DFT results

formula, system, theory, remark, initial-state O 1s binding-energy shift (relative to its element's mean in the defect-free film) [eV], initial-state O 1s binding-energy shift (relative to the same atom without the defect) [eV]
non-crystalline InGaZnO4, "O atom (bonded to 2 Ga and 1 Zn; 2.45 Å from the defect) at an O vacancy holding one H (charge +1; as H on metal; the missing O was bonded to 2 Ga and 2 Zn; nearest metals Zn at 1.7 Å, Ga at 1.7 Å, Ga at 2.3 Å, Zn at 2.6 Å and Zn at 3.6 Å)", DFT-r2SCAN, "not checked against measurements; a learned potential made the glass; without the cell's charged background, about 0.2 eV higher per unit of positive charge; with the core hole its sign may differ", 0.14, 0.23